Computed values

crystal	space group	case	theory	remark	result
Zr₃B₃N	No. 166	-	DFT-r2SCAN	-	formation energy -1.23 eV/atom
MnAlF6	P-1	-	r²SCAN+U	the magnetic order is undecided	largest atomic moment 3.32 μB; magnetisation 0.51 T; lead of parallel spins over the best other order 0.0 meV per magnetic atom
Mg₃Ga₂B₁₀ (magnesium gallium boride)	No. 191	-	DFT-r2SCAN	-	formation energy 0.04 eV/atom
Ca₂Rh₃Sb (calcium rhodium antimonide)	No. 166	-	r²SCAN, intrinsic part, bands filled at 300 K	-	spin Hall conductivity in r2SCAN with the spin along its own flow 347 ħ/e S/cm; spin Hall conductivity in r2SCAN 64 ħ/e S/cm
Be6Al4Si8C11N4	P3m1	temperature: 300	r²SCAN+rVV10	-	mean lattice thermal conductivity with one isotope of each element at 300 K by the Boltzmann equation in r2SCAN 122.10 W/(m K); share of the heat-carrying phonons' scattering that is by four-phonon collisions at 300 K by the Boltzmann equation in r2SCAN 2.1 %; free path beyond which half of the heat is carried at 300 K by the Boltzmann equation in r2SCAN 162.4 nm
chalcopyrite ZnSiP2	I-42d	-	r²SCAN+rVV10	-	shear modulus 60 GPa; Young's modulus 149 GPa
CsAlSi7Te12	P1	-	DFT-PBEsol	-	bulk modulus 6 GPa
ZnBi₃PbLi₃Cl₁₆	No. 81	-	r²SCAN+rVV10	-	formation energy -1.48 eV/atom
NaInTe2	I-42d	-	DFT-r2SCAN	-	formation energy -0.75 eV/atom
Sc7Ti4N12	P-1	species: N2, start: crystal	DFT-r2SCAN	-	mass that the first step gives off as N2 1.0 %
NiN₂O₆	No. 205	-	r²SCAN+U	-	density 2.98 g/cm³; energy above competing phases -135 meV/atom
ZnTaNbO₆ (zinc tantalum niobium oxide)	No. 1	-	HSE06, of the electrons alone, at long wavelengths	-	birefringence 0.356; refractive index 1.973
Al₄CdP₄S	No. 82	-	DFT-r2SCAN	-	electronic permittivity by r2SCAN 7.27
NaAlCr₄O₈ (sodium aluminum chromium oxide)	No. 216	temperature: 300	r²SCAN+U	-	share of the heat-carrying phonons' scattering that is by four-phonon collisions at 300 K by the Boltzmann equation in r2SCAN+U 3.1 %; free path beyond which half of the heat is carried at 300 K by the Boltzmann equation in r2SCAN+U 162.9 nm
ZrNb₆ intermetallic	No. 148	(404̄1) face	DFT-r2SCAN	-	surface energy 2.18 J/m2
CuAgSb₂S₄	No. 11	-	MPB, on r²SCAN with the gap of HSE06	-	least pitch of two waveguides at 1550 nm 1078 nm
FeNiB2	P21/m	-	DFT-r2SCAN	-	bulk modulus 248 GPa
Ga₂BAsS₂	No. 156	-	r²SCAN+rVV10	-	bulk modulus 50 GPa
HgPt3S4	P21/c	-	r²SCAN+rVV10	-	magnetic moment 0.00 μB/atom
Tm₆Ca₂CP₆	No. 225	-	DFT-r2SCAN	-	shear modulus 51 GPa; Young's modulus 126 GPa
Ta₂Mo₂C₃ (tantalum molybdenum carbide)	No. 12	(201) face	DFT-r2SCAN	-	surface energy 2.12 J/m2
Mg₅Tl₂Ga intermetallic	No. 140	-	DFT-r2SCAN	-	formation energy -0.07 eV/atom
Si₇P₈	No. 11	-	DFT-HSE06	-	volume 24.8 Å³/atom
InGaTe₂ (indium gallium telluride)	No. 8	-	HSE06+D3	-	calculated least direct gap 1.34 eV; density 5.94 g/cm³; energy above competing phases 14 meV/atom